Calculated properties

compound & symmetry & system & method & theoretical Eg [eV] \\
\hline
rhombohedral UO2Cl2 & R-3m & - & DD-RSH-CAM & 5.80 \\
La5Nb2O12 & C2/m & +2.25% uniaxial strain along [100] & DFT-PBEsol & 0.00 \\